Within PBE0-D3(BJ)//ωB97X-D3(BJ), the gas-phase reaction e + HfF4(PH3) → HfF3(PH3) + F⁺ + 2e (remark: not checked against measurements) is found to have a thermodynamic threshold energy at 0 K of 24.20 eV.

The point defect Mn(Hf) in monoclinic HfO2 (most stable configuration of each charge state) was studied in r2SCAN (remark: not checked against measurements), where its relaxation volume in charge state 0 equals -5.0 Å³.